First-principles data

* Sc2Al4O9 in P-3c1: HSE06 magnetization M 0.0 Bohr magnetons per atom
* rhombohedral InAlO$_3$ in R3c, #161: r²SCAN bulk modulus B 191 GPa
* tetragonal Ca$_4$PbS$_5$ in I4/m, #87: the study of doping limits (r2SCAN+rVV10, against HSE06's band edges) VBM-referenced Fermi energy at the hole-doping limit -0.78 eV, depth of the n-type pinning level below the bottom of the conduction band 0.93 eV
* rhombohedral Na$_{12}$CaO$_7$ in R$\bar{3}$, #148: r2SCAN+rVV10 rigidity modulus 25 GPa, Young modulus 62 GPa
* BaB6 in Pm-3m, (211) surface: r2SCAN+rVV10 electron work function 3.5 eV; vs observed: BaB6 (Pm-3m): work function 3.4 eV (thermionic emission)
* triclinic EuHf$_6$WO$_{16}$ in P1, #1: r²SCAN (remark: the magnetic order is undecided) magnetization M 0.3 Bohr magnetons per atom
* RhIn2Ga in P42/mnm: r2SCAN+rVV10 atomic volume 20 Å3/atom
* tetragonal K$_2$HgGeS$_4$ in I$\bar{4}$2m, #121: r²SCAN atomic volume 25 Å3/atom
* monoclinic Al$_2$HfO$_5$ in P2/m, #10: r²SCAN atomic volume 11 Å3/atom
* tetragonal Mg$_4$TcN$_5$ in I$\bar{4}$, #82: HSE06 calculated direct band gap 2.64 eV, calculated band gap with SOC 2.62 eV, calculated density 3.41 g/cm^3, decomposition energy (negative if stable) 68 meV per atom
* orthorhombic Tb$_3$InSe$_6$ in Pnnm, #58: r²SCAN bulk modulus B 73 GPa
* MgNiScTaO6 in R3: r2SCAN+U bulk modulus B 180 GPa
* trigonal Tl$_{32}$BiO$_3$(PO$_4$)(P$_2$O$_7$)$_7$ in P3m1, #156: HSE06 calculated E$_g$ 2.2 eV
* orthorhombic Ba$_3$ZnO in Pnma, #62: r²SCAN ΔE$_f$ -1.2 eV per atom
* (111) tetragonal TiMo$_2$Au surface in P4$_2$/mmc, #131: r²SCAN specific surface energy 2.4 J/m²
* rhombohedral SrHf(BO$_3$)$_2$ in R$\bar{3}$, #148: a calculation of Eu²⁺'s light (r2SCAN+U ΔSCF and a learned potential's force constants) emission linewidth of Eu²⁺ at T = 300 K 234 meV
* matlockite-type lead fluorobromide: r2SCAN+rVV10 rigidity modulus 20 GPa, Young modulus 53 GPa
* HfTi3C3N in P21/m: r²SCAN ΔE$_f$ -1.2 eV per atom
* Na6LaSb3 in R-3m: r²SCAN calculated density 3.92 g/cm^3, decomposition energy (negative if stable) 41 meV per atom, cohesion energy 2.53 eV per atom
* orthorhombic CaFe$_2$AsN in Cmcm, #63: r²SCAN weighted surface energy γ̄ (Wulff shape) 1.16 J/m², dominant facet family's share of the equilibrium crystal shape (ECS) area 68 %, flatness of the crystal's equilibrium form 1.06, elongation ratio of the Wulff shape 1.47, degree of sphericity of the equilibrium crystal habit 0.89, E$_{form}$ (5 nm NP) -0.539 eV per atom
* trigonal ZnTa$_{27}$WSi$_8$N$_{40}$ in P3m1, #156: r²SCAN atomic volume 11 Å3/atom
* (010) orthorhombic Zr$_6$ON$_2$ surface in Pnnm, #58: r²SCAN electron work function 3.3 eV
* (01$\bar{1}$2) rhombohedral Au$_2$AlO$_2$ surface in R$\bar{3}$m, #166: r²SCAN specific surface energy 1.1 J/m²
* trigonal Nb$_5$N$_6$ in P3$_1$12, #151: r²SCAN magnetization M 0.0 Bohr magnetons per atom